DFT results

When heavily lead-doped 4H-SiC (P6_3mc) with 1.56% carbon-site substitution (7.6×10²⁰ cm⁻³) (periodic array of neutral dopants, site beside 4 Si (hexagonal), at the undoped r2SCAN lattice, site symmetry 3m) is calculated with r2SCAN (remark: not checked against measurements; another form is close in energy, and other methods may prefer it), the mean nearest-neighbor distance of Pb is 2.303 Å, the shortest nearest-neighbor distance of Pb is 2.300 Å, the longest nearest-neighbor distance of Pb is 2.311 Å, the displacement of Pb from the lattice site is 0.02 Å, the mean nearest-neighbor distance of the replaced atom in the undoped host is 1.886 Å and the mean linear lattice strain if the cell were freed is 0.641 %.